crystal  case  theory  remark  result
(Y, F) co-doped rutile TiO₂ with 1 Y replacing Ti and 1 F replacing O in 16 formula units  lowest-energy arrangement identified, zero stress, space group Cm (No. 8)  r²SCAN+rVV10  not checked against measurements; the rutile cell can't hold a distortion that may lower it  avg. bond distance for Ti 1.953 Å; minimum first-shell bond length R_min of Ti 1.811 Å; CN_eff(Ti) 5.8; Δr_max(Ti) from the ideal site 0.21 Å; avg. bond distance for Y 2.176 Å; minimum first-shell bond length R_min of Y 2.138 Å
rutile TiO2 with 4 Zr for Ti in 8 formula units  one quasi-random cell, stress-free, space group Cm  r²SCAN+rVV10  not checked against measurements; its symmetry isn't settled  avg. bond distance for Ti 1.962 Å; minimum first-shell bond length R_min of Ti 1.855 Å; CN_eff(Ti) 5.7; Δr_max(Ti) from the ideal site 0.17 Å; avg. bond distance for Zr 2.084 Å; minimum first-shell bond length R_min of Zr 2.030 Å
rutile TiO2 with 1 La for Ti and 1 F for O in 16 formula units  lowest arrangement found, stress-free, space group Cm  r²SCAN+rVV10  not checked against measurements; the rutile cell is partly reconstructed; the rutile cell can't hold a distortion that may lower it  avg. bond distance for Ti 1.947 Å; minimum first-shell bond length R_min of Ti 1.781 Å; CN_eff(Ti) 5.6; Δr_max(Ti) from the ideal site 0.26 Å; avg. bond distance for La 2.304 Å; minimum first-shell bond length R_min of La 2.242 Å
rutile TiO₂ codoped with 1 Al_Ti and 1 Ta_Ti per 8 f.u.  (110) epilayer, +2% biaxial strain, most stable atomic arrangement identified, sp. gr. P1  r²SCAN+rVV10  not checked against measurements; for one orientation of the dopants  avg. bond distance for Ti 1.961 Å; minimum first-shell bond length R_min of Ti 1.828 Å; CN_eff(Ti) 5.7; Δr_max(Ti) from the ideal site 0.18 Å; avg. bond distance for Al 1.938 Å; minimum first-shell bond length R_min of Al 1.898 Å
Ba-substituted rutile TiO₂ with interstitial hydrogen (8-f.u. supercell, 1 Ba_Ti, 2 H_i)  lowest-energy arrangement identified, zero stress, space group Cm (No. 8)  r²SCAN+rVV10  not checked against measurements; the rutile cell is partly reconstructed  avg. bond distance for Ti 1.924 Å; minimum first-shell bond length R_min of Ti 1.806 Å; CN_eff(Ti) 5.2; Δr_max(Ti) from the ideal site 0.64 Å; avg. bond distance for Ba 2.547 Å; minimum first-shell bond length R_min of Ba 2.408 Å
anatase TiO2  (100) film at -0.5% biaxial strain, space group Imma  r²SCAN+rVV10  not checked against measurements  avg. bond distance for Ti 1.942 Å; minimum first-shell bond length R_min of Ti 1.920 Å; CN_eff(Ti) 6; Δr_max(Ti) from the ideal site 0.01 Å; Δr_max(O) from the ideal site 0.01 Å
α-PbO2-type TiO2 with 2 In for Ti and 2 Cl for O in 8 formula units  lowest arrangement found, stress-free, space group P-1  r²SCAN+rVV10  not checked against measurements; the α-PbO2-type cell is partly reconstructed; the α-PbO2-type cell's phonons weren't tested  avg. bond distance for Ti 1.898 Å; CN_eff(Ti) 4.6; avg. bond distance for In 2.156 Å; CN_eff(In) 4.7
rutile-type TiO₂–HfO₂ superlattice with (001) interfaces  3 and 1 cation planes in turn, stress-free, space group Imma  r²SCAN+rVV10  not checked against measurements  avg. bond distance for Ti 1.949 Å; minimum first-shell bond length R_min of Ti 1.843 Å; CN_eff(Ti) 5.7; Δr_max(Ti) from the ideal site 0.19 Å; avg. bond distance for Hf 2.066 Å; minimum first-shell bond length R_min of Hf 2.061 Å
rutile TiO2 with 3 Ga for Ti and 1 interstitial Ga in 12 formula units  lowest arrangement found, stress-free, space group P1  r²SCAN+rVV10  not checked against measurements; the rutile cell can't hold a distortion that may lower it  avg. bond distance for Ti 1.939 Å; minimum first-shell bond length R_min of Ti 1.795 Å; CN_eff(Ti) 5.4; Δr_max(Ti) from the ideal site 0.37 Å; avg. bond distance for Ga 1.969 Å; minimum first-shell bond length R_min of Ga 1.836 Å
TiO₂ in the rutile structure with Y on 2 of the Ti sites and 1 O site left vacant in 8 formula units  (110) epilayer, -2% biaxial strain, most stable atomic arrangement identified, sp. gr. P1  r²SCAN+rVV10  not checked against measurements; for one orientation of the dopants  avg. bond distance for Ti 1.887 Å; minimum first-shell bond length R_min of Ti 1.758 Å; CN_eff(Ti) 4.9; Δr_max(Ti) from the ideal site 0.52 Å; avg. bond distance for Y 2.219 Å; minimum first-shell bond length R_min of Y 2.148 Å
(W, N) co-doped rutile TiO₂ with 1 W replacing Ti and 2 N replacing O in 8 formula units  lowest-energy arrangement identified, zero stress, space group Cm (No. 8)  r²SCAN+rVV10  not checked against measurements  avg. bond distance for Ti 1.959 Å; minimum first-shell bond length R_min of Ti 1.861 Å; CN_eff(Ti) 5.8; Δr_max(Ti) from the ideal site 0.12 Å; avg. bond distance for W 1.910 Å; minimum first-shell bond length R_min of W 1.785 Å
anatase-type TiO₂ with 2 substitutional N and 1 vacancy, all on the O sublattice, per 16-formula-unit cell  configuration: lowest-energy found, stress: none, space group: Pm  r²SCAN+rVV10  not checked against measurements  avg. bond distance for Ti 1.937 Å; CN_eff(Ti) 5.7